Simulation summary

| Formula | Symmetry | Case | Functional | Remark | Result | measured |
|---|---|---|---|---|---|---|
| La2Sc3 | R-3m, No. 166 | lutetium replacing scandium (next to 3 La and 9 Sc), 1 in 21 | TM | - | density of states within about 0.4 eV of the Fermi energy 1.424 states/eV per atom | - |
| Co4Fe8Ge3Si | P-43m, No. 215 | - | r²SCAN | - | density of states within about 0.4 eV of the Fermi energy 0.596 states/eV per atom; spin polarisation in the vicinity of the Fermi level -34.25 %; largest single-site spin moment (m_max) 2.901 μ_B; mixing enthalpy with respect to F-43m Fe2CoGe and F-43m Fe2CoSi 2.808 meV/atom | - |
| Si4W3 | I4/mmm, No. 139 | zinc replacing silicon (10-fold site), 2.78% Zn | HSE | - | density of states within about 0.4 eV of the Fermi energy 0.186 states/eV per atom | - |
| TiCr2 | Fd-3m | Sb substituting for Cr, 1 in 16 | DFT-LDA | - | density of states within about 0.4 eV of the Fermi energy 0.832 states/eV per atom | - |
| Al3BaCu2 | P6/mmm, No. 191 | lithium replacing copper, 1 in 12 | r²SCAN | - | density of states within about 0.4 eV of the Fermi energy 0.338 states/eV per atom | - |
| AsNNi2SbSr2 | P1, No. 1 | - | WC | - | density of states within about 0.4 eV of the Fermi energy 0.609 states/eV per atom | - |
| AlB2-type B2Sc | P6/mmm, No. 191 | - | AM05 | - | density of states within about 0.4 eV of the Fermi energy 0.303 states/eV per atom | - |
| InB3N3P | Amm2 | - | GFN1-xTB (tight binding) | - | density of states within about 0.4 eV of the Fermi energy 0.296 states/eV per atom | - |
| TaTi2SnSe8 | P3m1 | Bi substituting for Ti (site 2 of 2), 25% Bi | OFR2 | - | density of states within about 0.4 eV of the Fermi energy 0.386 states/eV per atom | - |
| LaPPd | P63/mmc, No. 194 | platinum replacing palladium, 1 in 8 | GGA-PBEsol | doubtful | density of states within about 0.4 eV of the Fermi energy 0.397 states/eV per atom | - |
| BaSrPt2Ga2 | P-3m1 | La substituting for Ba, 1 in 4 | optB86b-vdW | - | density of states within about 0.4 eV of the Fermi energy 0.686 states/eV per atom | - |
| MnMo6Te6 | C2/m, No. 12 | - | r²SCAN+rVV10 | not the ground state | density of states within about 0.4 eV of the Fermi energy 0.181 states/eV per atom; spin polarisation in the vicinity of the Fermi level -16.45 %; largest single-site spin moment (m_max) 4.423 μ_B | - |
| IrIn3 | Cmcm | neutral Ir vacancy, 24-atom cell | GGA-PBEsol | - | density of states within about 0.4 eV of the Fermi energy 0.371 states/eV per atom | - |
| Co2Sc3Si3 | Cmcm, No. 63 | zinc replacing silicon (next to 3 Co, 5 Sc and 1 Si), 1 in 18 | r²SCAN+SOC | - | density of states within about 0.4 eV of the Fermi energy 0.599 states/eV per atom | - |
| ScPtGa | Pnma | - | WC | - | density of states within about 0.4 eV of the Fermi energy 0.536 states/eV per atom | - |
| B2 MnPd | Pm-3m, No. 221 | - | LDA (VWN) | - | density of states within about 0.4 eV of the Fermi energy 0.715 states/eV per atom; largest single-site spin moment (m_max) 3.688 μ_B | MnPd (P4/mmm): ordered moment = 4.4 μB (for Mn, neutron diffraction) |
| CaGa2In2 | I4/mmm, No. 139 | neutral calcium interstitial, 25-atom cell | r²SCAN+D3(BJ)-ATM | - | density of states within about 0.4 eV of the Fermi energy 0.360 states/eV per atom | - |
| AuMgPdPt | Pmmm, No. 47 | lead replacing magnesium, 1 in 8 | r²SCAN | - | density of states within about 0.4 eV of the Fermi energy 0.462 states/eV per atom | - |
| HgIn4Se3 | Pmn21, No. 31 | neutral antisite mercury on the indium sublattice (site 1 of 3), 32-atom cell | HSE | - | density of states within about 0.4 eV of the Fermi energy 0.224 states/eV per atom | - |
| Ag2AuS2 | I4/mmm, No. 139 | nitrogen replacing sulfur, 1 in 10 | r²SCAN | - | density of states within about 0.4 eV of the Fermi energy 0.253 states/eV per atom | - |
| CaScSn6 | P4/mmm, No. 123 | niobium replacing scandium, 1 in 4 | r²SCAN | - | density of states within about 0.4 eV of the Fermi energy 0.480 states/eV per atom | - |
| C15 TaV2 | - | - | HSE12 | - | density of states within about 0.4 eV of the Fermi energy 1.026 states/eV per atom | - |
| C3O2Ti6 | C2/m, No. 12 | - | BLYP | - | density of states within about 0.4 eV of the Fermi energy 0.430 states/eV per atom | - |
| Ir3Si5Y2 | C2/c, No. 15 | gallium replacing silicon (site 3 of 3), 1 in 20 | optPBE-vdW | - | density of states within about 0.4 eV of the Fermi energy 0.372 states/eV per atom | - |